DFT results

- MgScPtRh [F-43m]: DFT-r2SCAN ρ 9.504 g/cm³, average nearest-neighbor distance 2.752 Å, unit-cell parameter a 6.355 Å, average Rh-site bond length (8 nearest neighbors) 2.752 Å